compound	system	theory	remark	rhodium 3d5/2 electron binding energy below the Fermi level after calibration against a single experimental peak [eV]	Rh 3d5/2 binding energy shift relative to the substrate peak [eV]
bare (111)-oriented rhodium surface	surface Rh atom (bonded to 9 Rh, and to N of the adsorbate; 0.1 Å above the adsorbate-free surface's top heavy atom) beside intact adsorbed aniline, at a coverage of 1.01/nm²	PBEsol ΔSCF on r²SCAN+rVV10 geometries	its lab check passed, but had no case like this	307.08	-0.14